* A15 Nb3Ga in Pm-3n: r2SCAN current spin polarization P (majority minus minority) 0.00 %, smallest unscreened plasma frequency for any polarisation direction 4.58 eV, intraband plasma frequency maximised over crystal directions 4.58 eV, ρλ product 7.6 10⁻¹⁶ Ω m², ρλ along the best axis 7.6 10⁻¹⁶ Ω m², resistivity–mean free path product along the least favorable axis 7.6 10⁻¹⁶ Ω m²
* monoclinic Ta4Nb2C5 in C2/m: r2SCAN current spin polarization P (majority minus minority) 0.00 %, smallest unscreened plasma frequency for any polarisation direction 3.31 eV, intraband plasma frequency maximised over crystal directions 4.12 eV, ρλ product 17.1 10⁻¹⁶ Ω m², ρλ along the best axis 14.6 10⁻¹⁶ Ω m², resistivity–mean free path product along the least favorable axis 22.8 10⁻¹⁶ Ω m²
* tetragonal YPt5Al2 in I4/mmm: r2SCAN current spin polarization P (majority minus minority) 0.00 %, smallest unscreened plasma frequency for any polarisation direction 4.04 eV, intraband plasma frequency maximised over crystal directions 4.23 eV, ρλ product 23.4 10⁻¹⁶ Ω m², ρλ along the best axis 22.2 10⁻¹⁶ Ω m², resistivity–mean free path product along the least favorable axis 24.0 10⁻¹⁶ Ω m²
* hexagonal Y4GeN3 in P63/mmc: r2SCAN current spin polarization P (majority minus minority) 0.00 %, smallest unscreened plasma frequency for any polarisation direction 1.30 eV, intraband plasma frequency maximised over crystal directions 3.79 eV, ρλ product 34.6 10⁻¹⁶ Ω m², ρλ along the best axis 24.9 10⁻¹⁶ Ω m², resistivity–mean free path product along the least favorable axis 163.0 10⁻¹⁶ Ω m²
* Ta3B4 in Immm: r2SCAN current spin polarization P (majority minus minority) 0.00 %, smallest unscreened plasma frequency for any polarisation direction 5.51 eV, intraband plasma frequency maximised over crystal directions 6.59 eV, ρλ product 11.0 10⁻¹⁶ Ω m², ρλ along the best axis 9.0 10⁻¹⁶ Ω m², resistivity–mean free path product along the least favorable axis 13.2 10⁻¹⁶ Ω m²
* trigonal Y4ZrSi3 in P-31m: r2SCAN current spin polarization P (majority minus minority) 1 %, smallest unscreened plasma frequency for any polarisation direction 1.82 eV, intraband plasma frequency maximised over crystal directions 2.21 eV, ρλ product 34.4 10⁻¹⁶ Ω m², ρλ along the best axis 30.9 10⁻¹⁶ Ω m², resistivity–mean free path product along the least favorable axis 44.6 10⁻¹⁶ Ω m²
* RuBe4 in I4/m: r2SCAN current spin polarization P (majority minus minority) 0.00 %, smallest unscreened plasma frequency for any polarisation direction 2.43 eV, intraband plasma frequency maximised over crystal directions 3.35 eV, ρλ product 31.2 10⁻¹⁶ Ω m², ρλ along the best axis 25.1 10⁻¹⁶ Ω m², resistivity–mean free path product along the least favorable axis 35.5 10⁻¹⁶ Ω m²
* beta-MoB2 in R-3m: r²SCAN+rVV10 current spin polarization P (majority minus minority) 0.00 %, RMS Fermi velocity vF,rms 6.80 10⁵ m/s, smallest unscreened plasma frequency for any polarisation direction 5.57 eV, ρλ product 8.9 10⁻¹⁶ Ω m², ρλ along the best axis 6.9 10⁻¹⁶ Ω m², resistivity–mean free path product along the least favorable axis 10.4 10⁻¹⁶ Ω m²
* D022-TiGa3 in I4/mmm: r2SCAN current spin polarization P (majority minus minority) 0.00 %, smallest unscreened plasma frequency for any polarisation direction 4.49 eV, intraband plasma frequency maximised over crystal directions 4.98 eV, ρλ product 14.3 10⁻¹⁶ Ω m², ρλ along the best axis 13.9 10⁻¹⁶ Ω m², resistivity–mean free path product along the least favorable axis 15.1 10⁻¹⁶ Ω m²
* orthorhombic HfTi2C in Cmmm: r2SCAN current spin polarization P (majority minus minority) 0.00 %, smallest unscreened plasma frequency for any polarisation direction 3.08 eV, intraband plasma frequency maximised over crystal directions 4.19 eV, ρλ product 12.8 10⁻¹⁶ Ω m², ρλ along the best axis 11.1 10⁻¹⁶ Ω m², resistivity–mean free path product along the least favorable axis 16.1 10⁻¹⁶ Ω m²
* shandite-type Rh3In2S2: r2SCAN current spin polarization P (majority minus minority) 0.00 %, smallest unscreened plasma frequency for any polarisation direction 3.04 eV, intraband plasma frequency maximised over crystal directions 3.07 eV, ρλ product 20.4 10⁻¹⁶ Ω m², ρλ along the best axis 20.1 10⁻¹⁶ Ω m², resistivity–mean free path product along the least favorable axis 20.5 10⁻¹⁶ Ω m²
* orthorhombic Zr3NiAs2 in Pnma: r2SCAN current spin polarization P (majority minus minority) 0.00 %, smallest unscreened plasma frequency for any polarisation direction 1.61 eV, intraband plasma frequency maximised over crystal directions 3.43 eV, ρλ product 23.7 10⁻¹⁶ Ω m², ρλ along the best axis 13.4 10⁻¹⁶ Ω m², resistivity–mean free path product along the least favorable axis 59.1 10⁻¹⁶ Ω m²